Simulation summary

| Compound | Symmetry | Theory | D(E) averaged from about 0.4 eV below to about 0.4 eV above E_F [states/eV per atom] |
|---|---|---|---|
| tetragonal CoPZr4 | P4/mcc | BLYP | 1.002 |